Calculations on RuTa5 (space group Cmmm) (uniaxial [100] strain of +4.5%, laterally clamped) with HISS yield a theoretical electronic band gap of 0.0 eV.
With M11, we obtain for MgPb2SSe2 (space group Imm2) (uniaxial [100] strain of +1.5%, laterally clamped) a theoretical electronic band gap of 5.4 eV.
Calculations on At5I3Pb4 (space group Cm) with DD-r2SCANH yield a theoretical electronic band gap of 2.7 eV.
Calculations on CaO8Re2 (space group P-3m1) with rVV10 yield a theoretical electronic band gap of 3.8 eV.
Calculations on ClNSr2 (space group R-3m) (using the Ba2NCl cell parameters) with DFT-r2SCAN yield a theoretical electronic band gap of 1.8 eV.
Calculations on CdMg3O4 (space group R-3m) (using the Mg3ZnO4 cell parameters) with DFT (LDA) yield a theoretical electronic band gap of 3.0 eV.
With DFT-HSE06, we obtain for O3Se (space group P6_322) a theoretical electronic band gap of 0.3 eV.
With DFT-HSE06, we obtain for T′-La2CuO4 (space group I4/mmm) (+3% biaxial strain in the (110) plane, other dimensions held) a theoretical electronic band gap of 0.0 eV.
Calculations on B2GaP2Sb (space group P3m1) (pressurized to 10 GPa) with DFT-PBEsol yield a theoretical electronic band gap of 0.0 eV.
Calculations on MgCN2 (space group R-3m) (-1% uniaxial strain along [0001]) with rMGGAC yield a theoretical electronic band gap of 4.8 eV.
With GW (G0W0 from r2SCAN), we obtain for GeSi4 (space group I-4m2) (pressurized to 1 GPa) a theoretical electronic band gap of 1.1 eV. In the lab, Si0.8Ge0.2 (alloy, amorphous) shows an optical gap of 1.62 eV (film, hydrogenated (a-Si1-xGex:H), glow discharge).
Calculations on AlAs3Ga3P (space group P3m1) ((0001) biaxial strain, ε = -1%) with DFT-HSE06 yield a theoretical electronic band gap of 1.8 eV.